Calculated properties

Formula & Case & Method & Remark & Result \\
\hline
reduced-density amorphous InGaZnO$_4$ (ρ = 5.24 g cm⁻³) & O atom (bonded to 3 Ga and 1 Zn at 1.84 to 2.27 Å), quenched, defect-free, sample ID 6 & r2SCAN with semicore states & such values missed their lab check; a learned potential made the glass & C_Q(¹⁷O) -2.53 MHz \\
a-In-Zn-O (cation ratio In:Zn = 1:5) & O atom (bonded to 4 Zn; 3.63 Å from the defect) at interstitial H (charge -1; as a hydroxyl; nearest metals Zn at 2.4 Å, Zn at 2.5 Å, Zn at 2.5 Å, Zn at 2.6 Å and Zn at 2.7 Å) & LAK on r2SCAN geometries & such values missed their lab check; a learned potential made the glass; metals trap two of the electrons, and in HSE06 such forms are almost never as stable as charge +1; includes a lasting rearrangement of the glass & C_Q(¹⁷O) 1.45 MHz \\
a-Ga-Zn-O (cation ratio Ga:Zn = 5:1) & O atom (bonded to 3 Ga; 3.48 Å from the defect) at interstitial H (charge -1; as a hydroxyl; nearest metals Zn at 2.4 Å, Ga at 2.4 Å, Ga at 2.9 Å, Ga at 3.1 Å and Ga at 3.6 Å) & HSE06 on r2SCAN geometries & such values missed their lab check; a learned potential made the glass; metals trap two of the electrons, and in HSE06 such forms are almost never as stable as charge +1; includes a lasting rearrangement of the glass & C_Q(¹⁷O) 5.43 MHz \\
amorphous phase of In-Ga-Zn-O with 1:1:2 cation stoichiometry & O atom (bonded to 1 In, 1 Ga and 2 Zn; 2.19 Å from the defect) at interstitial H (charge +1; as a hydroxyl; nearest metals In at 2.5 Å, In at 2.6 Å, Zn at 2.7 Å, In at 2.8 Å and Zn at 2.8 Å) & r2SCAN & such values missed their lab check; a learned potential made the glass & C_Q(¹⁷O) 2.30 MHz; asymmetry η$_Q$ of the quadrupole coupling tensor 0.47 \\
amorphous phase of In-Ga-Zn-O with 4:2:3 cation stoichiometry & O atom (bonded to 3 In; 2.82 Å from the defect) at an O vacancy holding one H (charge +1; as H on metal; the missing O was bonded to 2 In and 1 Ga; nearest metals Ga at 1.6 Å, In at 2.1 Å, In at 2.9 Å, In at 3.1 Å and Ga at 3.2 Å) & r2SCAN & such values missed their lab check; a learned potential made the glass & C_Q(¹⁷O) 4.51 MHz; asymmetry η$_Q$ of the quadrupole coupling tensor 0.39 \\
amorphous phase of In-Ga-Zn-O with 3:1:2 cation stoichiometry & O atom (bonded to 2 In and 1 Zn at 2.02 to 2.18 Å), quenched, defect-free, sample ID 4 & LAK on r2SCAN geometries & such values missed their lab check; a learned potential made the glass & C_Q(¹⁷O) 4.50 MHz \\
amorphous phase of In-Ga-Zn-O with 2:1:1 cation stoichiometry & O atom (bonded to 2 In, 1 Ga and 1 Zn at 1.92 to 2.27 Å), quenched, defect-free, sample ID 1 & LAK on r2SCAN geometries & such values missed their lab check; a learned potential made the glass & C_Q(¹⁷O) -2.69 MHz \\
amorphous Ga2O3 & O atom (bonded to 3 Ga at 1.83 to 1.99 Å) (the 3rd highest in coupling of 3 such), defect-free, quenched sample 2 & HSE06 on r2SCAN geometries & such values missed their lab check; a learned potential made the glass & C_Q(¹⁷O) -4.80 MHz \\